| compound | symmetry | case | functional | remark | result |
|---|---|---|---|---|---|
| CsPb26Se26F | Fm-3m, #225 | - | r2SCAN meta-GGA | - | formation enthalpy -0.73 eV per atom |
| Ca2HgGa | Pmc21 | (011) surface | r2SCAN meta-GGA | on the second side of (011), N next to Ca, H to Ca and Ga | r²SCAN barrier height ΔE‡ for dissociating adsorbed NH3 0.80 eV; r²SCAN transition state energy for dissociative chemisorption of NH3 -0.04 eV |
| Fe7Be6Al | P4/mmm | - | r2SCAN meta-GGA | - | formation enthalpy -0.10 eV per atom |
| Sc3TaFe8 | P-4m2, #115 | (001) surface plane | r2SCAN meta-GGA | - | specific surface energy 2.21 J/m² |
| Y2Mn3Te3O18 | R-3c, #167 | - | r²SCAN+rVV10 | - | volume 12.3 Å³ per atom |
| tetragonal LaVO4 | I41/amd | - | r2SCAN meta-GGA | - | total magnetic moment per atom 0.00 μ_B/atom |
| CaHf2N3 | P63/mmc, #194 | - | r²SCAN+rVV10 | - | total magnetic moment per atom 0.00 μ_B/atom |
| Cs2Cu2MgI6 | P21/m, #11 | (102) surface plane | r²SCAN+rVV10 | - | specific surface energy 0.20 J/m² |